Calculations on antipolar orthorhombic (Pbca) ZrO2 with Sr on 3.12% of the cation sites and compensating vacancies on 1.56% of the O sites (clamped to the polar phase's (001) plane at +1% biaxial strain, in its own lowest orientation, one quasi-random Zr31SrO63 cell) with r2SCAN+rVV10 (remark: not checked against measurements) yield a ΔE relative to the polar Pca2_1 film of -17.5 meV per formula unit.
Calculations on polar o-Hf0.5Zr0.5O2 with 6.25% of the cations replaced by Al and 1.56% of the O sites left vacant as compensation (film constrained in plane to the (001) net of the polar phase, biaxially strained by 0%, own lowest-energy orientation, alloy modeled by one Hf15Zr15Al2O63 SQS) with LDA (remark: not checked against measurements) yield a ΔE relative to the polar Pca2_1 film of 0.0 meV per formula unit.
With GGA-PBEsol, we obtain for monoclinic (P21/c) Hf0.5Zr0.5O2 with Ca on 3.12% of the cation sites and compensating vacancies on 1.56% of the O sites (clamped to the polar phase's (001) plane at 0% biaxial strain, in its own lowest orientation, one quasi-random Zr16Hf15CaO63 cell) (remark: not checked against measurements) a ΔE relative to the polar Pca2_1 film of -42.6 meV per formula unit.
With LDA, we obtain for tetragonal (P42/nmc) ZrO2 doped with 6.25 at.% Ce (cation basis) (film constrained in plane to the (001) net of the polar phase, biaxially strained by -3%, own lowest-energy orientation, alloy modeled by one Zr30Ce2O64 SQS) (remark: the same calculation in r2SCAN+rVV10 missed its lab check) a ΔE relative to the polar Pca2_1 film of -44.8 meV per formula unit.
Calculations on polar o-ZrO2 with 3.12% of the cations replaced by Ca and 1.56% of the O sites left vacant as compensation (film constrained in plane to the (111) net of the polar phase, biaxially strained by -3%, own lowest-energy orientation, alloy modeled by one Zr31CaO63 SQS) with r²SCAN (remark: not checked against measurements) yield a ΔE relative to the polar Pca2_1 film of -0.5 meV per formula unit.
Calculations on the noncentrosymmetric orthorhombic Pca2₁ polymorph of ZrO2 (pinned to the (001) surface mesh of the polar phase at +3% biaxial strain, own lowest-energy film orientation) with GGA-PBEsol (remark: not checked against measurements) yield a ΔE relative to the polar Pca2_1 film of -18.0 meV per formula unit.
Calculations on monoclinic P21/c Hf0.5Zr0.5O2 doped with 6.25% Ti on the cation sites (film constrained in plane to the (001) net of the polar phase, biaxially strained by +1%, own lowest-energy orientation, alloy modeled by one Hf15Zr15Ti2O64 SQS) with r2SCAN+rVV10 (remark: not checked against measurements) yield a ΔE relative to the polar Pca2_1 film of -37.4 meV per formula unit.
With r²SCAN, we obtain for polar o-ZrO2 with 6.25% of the cations replaced by Sc and 1.56% of the O sites left vacant as compensation (film constrained in plane to the (111) net of the polar phase, biaxially strained by +3%, own lowest-energy orientation, alloy modeled by one Zr30Sc2O63 SQS) (remark: not checked against measurements; the polar phase is strongly distorted; the best-oriented polar phase is strongly distorted) a ΔE relative to the polar Pca2_1 film of 0.0 meV per formula unit.
Calculations on Mg-doped antipolar orthorhombic Pbca Hf0.5Zr0.5O2 with 3.12% Mg on the cation sites and 1.56% charge-compensating O vacancies on the O sites (film constrained in plane to the (001) net of the polar phase, biaxially strained by 0%, own lowest-energy orientation, alloy modeled by one Zr16Hf15MgO63 SQS) with r2SCAN+rVV10 (remark: not checked against measurements) yield a ΔE relative to the polar Pca2_1 film of -12.0 meV per formula unit.
With LDA, we obtain for Hf0.5Zr0.5O2 in the monoclinic P21/c phase (film constrained in plane to the (001) net of the polar phase, biaxially strained by -3%, own lowest-energy orientation, alloy modeled by one Hf16Zr16O64 SQS) (remark: not checked against measurements) a ΔE relative to the polar Pca2_1 film of -34.8 meV per formula unit.
Calculations on Ga-doped, O-deficient tetragonal Hf0.5Zr0.5O2 (P42/nmc) with Ga on 6.25% of cation sites and compensating vacancies on 1.56% of O sites (film constrained in plane to the (001) net of the polar phase, biaxially strained by -1%, own lowest-energy orientation, alloy modeled by one Hf15Zr15Ga2O63 SQS) with GGA-PBEsol (remark: the same calculation in r2SCAN+rVV10 missed its lab check) yield a ΔE relative to the polar Pca2_1 film of 12.6 meV per formula unit.
Calculations on Ba-doped antipolar orthorhombic Pbca HfO2 with 3.12% Ba on the cation sites and 1.56% charge-compensating O vacancies on the O sites (film constrained in plane to the (001) net of the polar phase, biaxially strained by +2%, own lowest-energy orientation, alloy modeled by one Hf31BaO63 SQS) with HSE06 on r2SCAN+rVV10 geometries (remark: not checked against measurements) yield a ΔE relative to the polar Pca2_1 film of -21.7 meV per formula unit.
With HSE06 on r2SCAN+rVV10 geometries, we obtain for HfO2 in the monoclinic P21/c phase (pinned to the (101) surface mesh of the polar phase at +2% biaxial strain, own lowest-energy film orientation) (remark: not checked against measurements) a ΔE relative to the polar Pca2_1 film of 39.4 meV per formula unit.
With GGA-PBEsol, we obtain for Sr:HfO2 in the non-polar Pbcn phase, with Sr on 3.12% of cation sites and compensating V_O on 1.56% of O sites (film constrained in plane to the (001) net of the polar phase, biaxially strained by -1%, own lowest-energy orientation, alloy modeled by one Hf31SrO63 SQS) (remark: not checked against measurements) a ΔE relative to the polar Pca2_1 film of 67.3 meV per formula unit.
Calculations on tetragonal (P42/nmc) ZrO2 with Si on 6.25% of the cation sites (clamped to the polar phase's (111) plane at -2% biaxial strain, in its own lowest orientation, one quasi-random Zr30Si2O64 cell) with r2SCAN+rVV10 (remark: this method missed its lab check; the polar phase is strongly distorted) yield a ΔE relative to the polar Pca2_1 film of -71.9 meV per formula unit.
With HSE06 on r2SCAN+rVV10 geometries, we obtain for antipolar orthorhombic (Pbca) Hf0.5Zr0.5O2 with Ge on 6.25% of the cation sites (clamped to the polar phase's (111) plane at -2% biaxial strain, in its own lowest orientation, one quasi-random Hf15Zr15Ge2O64 cell) (remark: not checked against measurements) a ΔE relative to the polar Pca2_1 film of -0.4 meV per formula unit.
Calculations on polar orthorhombic (Pca21) ZrO2 with Ti on 6.25% of the cation sites (clamped to the polar phase's (111) plane at 0% biaxial strain, in its own lowest orientation, one quasi-random Zr30Ti2O64 cell) with r2SCAN+rVV10 (remark: not checked against measurements) yield a ΔE relative to the polar Pca2_1 film of 0.0 meV per formula unit.
With HSE06 on r2SCAN+rVV10 geometries, we obtain for Y-doped, O-deficient tetragonal Hf0.5Zr0.5O2 (P42/nmc) with Y on 6.25% of cation sites and compensating vacancies on 1.56% of O sites (film constrained in plane to the (001) net of the polar phase, biaxially strained by -1%, own lowest-energy orientation, alloy modeled by one Hf15Zr15Y2O63 SQS) (remark: the same calculation in r2SCAN+rVV10 missed its lab check) a ΔE relative to the polar Pca2_1 film of 22.4 meV per formula unit.
With LDA, we obtain for Ti-doped polar orthorhombic HfO2 (Pca2₁) with Ti on 6.25% of cation sites (film constrained in plane to the (111) net of the polar phase, biaxially strained by 0%, own lowest-energy orientation, alloy modeled by one Hf30Ti2O64 SQS) (remark: not checked against measurements) a ΔE relative to the polar Pca2_1 film of 0.0 meV per formula unit.
Calculations on polar o-ZrO2 with 3.12% of the cations replaced by Mg and 1.56% of the O sites left vacant as compensation (film constrained in plane to the (001) net of the polar phase, biaxially strained by +2%, own lowest-energy orientation, alloy modeled by one Zr31MgO63 SQS) with HSE06 on r2SCAN+rVV10 geometries (remark: not checked against measurements) yield a ΔE relative to the polar Pca2_1 film of -14.0 meV per formula unit.
With r²SCAN, we obtain for polar orthorhombic (Pca21) ZrO2 with Y on 6.25% of the cation sites and compensating vacancies on 1.56% of the O sites (clamped to the polar phase's (001) plane at +2% biaxial strain, in its own lowest orientation, one quasi-random Zr30Y2O63 cell) (remark: not checked against measurements) a ΔE relative to the polar Pca2_1 film of -13.8 meV per formula unit.
Calculations on Hf0.5Zr0.5O2 in the antipolar Pbca structure with a cation-site Ce doping level of 6.25% (film constrained in plane to the (001) net of the polar phase, biaxially strained by -3%, own lowest-energy orientation, alloy modeled by one Hf15Zr15Ce2O64 SQS) with LDA (remark: not checked against measurements) yield a ΔE relative to the polar Pca2_1 film of -85.6 meV per formula unit.
Calculations on Gd-doped m-Hf0.5Zr0.5O2 (P21/c), 6.25 cat% Gd, with 1.56% compensating O vacancies (film constrained in plane to the (001) net of the polar phase, biaxially strained by 0%, own lowest-energy orientation, alloy modeled by one Hf15Zr15Gd2O63 SQS) with HSE06 on r2SCAN+rVV10 geometries (remark: not checked against measurements) yield a ΔE relative to the polar Pca2_1 film of -40.8 meV per formula unit.
Calculations on antipolar orthorhombic (Pbca) ZrO2 with Ba on 3.12% of the cation sites and compensating vacancies on 1.56% of the O sites (clamped to the polar phase's (111) plane at +1% biaxial strain, in its own lowest orientation, one quasi-random Zr31BaO63 cell) with LDA (remark: not checked against measurements) yield a ΔE relative to the polar Pca2_1 film of -6.3 meV per formula unit.